Calculated properties

crystal & functional & remark & thermodynamic threshold energy at 0 K [eV] \\
\hline
gas-phase dissociative ionization e⁻ + Zn(CH2tBu)Cl → ZnCl⁺ + CH2tBu + 2 e⁻ & PBE0-D3(BJ)//ωB97X-D3(BJ) & not checked against measurements & 11.95 \\